Task: estimate the OFR2 result for tetragonal AgAl4 (I4/mmm, #139) (remark: doubtful).
Answer: DOS within ~0.2 eV of EF 0.326 states/eV per atom

Task: estimate the r2SCAN result for a S atom occupying an O lattice site in ZnAl2O4 spinel (1-in-16 replacement).
Answer: substitution energy E_sub 4.9 eV

Task: estimate the MACE-MPA-0 (machine-learned potential) result for tetragonal ScRh2Sn (P4/mmm, #123).
Answer: c44 57.72 GPa, Poisson's ratio (Hill) 0.340, polycrystalline P-wave velocity 4.901 km/s, S-wave velocity of the polycrystalline material 2.412 km/s and Debye temperature ΘD from the average sound velocity 315.5 K

Q: What does HSEsol give for a (010) film of ordered InP0.8Sb0.2 (~11 Å thick ({110} of the parent cubic lattice))?
A: The calculated minimum direct band gap is 1.060 eV.